First-principles data

At the HSE level, C on N's site in Li8N2Se in I41md shows a transition level above valence band (+3/+2) of 0.81 eV, a transition level below conduction band (+3/+2) of 2.19 eV, a transition level above valence band (+2/0) of 1.31 eV, a transition level below conduction band (+2/0) of 1.69 eV, a transition level above valence band (0/-1) of 1.99 eV and a transition level below conduction band (0/-1) of 1.01 eV. According to HSE, a (010)-oriented C$_{24}$H$_{22}$Na$_{2}$O$_{12}$P$_{4}$ surface in #2 (terminated by O (out of CO), with H beneath, from the bulk band edges) has an electron affinity of 3.4 eV. According to HSE, a (110)-oriented Bi$_{2}$PdO$_{4}$ surface in #130 (terminated by half a plane of Bi, with 2 O beneath, from the bulk band edges) has an electron affinity of 2.2 eV. At the r²SCAN with HSE06 band edges level, a Ta-on-In antisite in Ba$_{2}$InTaO$_{6}$ in #225 (under the most favorable growth conditions for the defect) (remark: further charges may be stable) shows a formation energy with Fermi level at valence band top (charge +2) of -6.90 eV, a formation energy with Fermi level at valence band top (charge +1) of -2.21 eV, a formation energy with Fermi level at valence band top (charge 0) of 2.53 eV, a formation energy with Fermi level at valence band top (charge -1) of 7.31 eV, a formation energy with Fermi level at valence band top (charge -3) of 18.08 eV and a formation energy with Fermi level at valence band top (charge -4) of 23.57 eV. According to r²SCAN+rVV10, a neutral missing Br atom in CsCu$_{2}$Br$_{3}$ in #63 (Br-rich growth conditions, 4c site at fractional coordinates (0, 0.63, 0.25)) has a unrelaxed formation energy of 3.14 eV and a change of net moment of 1 μB. According to HSE, Hf on Si's site next to a vacancy of Si in beta-Si3N4 in P63/m (remark: the host may rearrange around Hf_Si–v_Si(-1); the host may rearrange around Hf_Si–v_Si(-2); Hf_Si–v_Si can rearrange into a lower defect) has a transition level above valence band (-1/-2) of 1.69 eV and a transition level below conduction band (-1/-2) of 4.08 eV. According to HSE, a (110)-oriented SiO$_{2}$ surface in #9 (O-terminated, with Si beneath, from the bulk band edges) has an ionization potential of 9.5 eV. When SiO2 (amorphous) is measured, the ionisation energy is 9.4 eV. At the r²SCAN level, NiAs-type FeSb shows a volume of 18 Å³/atom.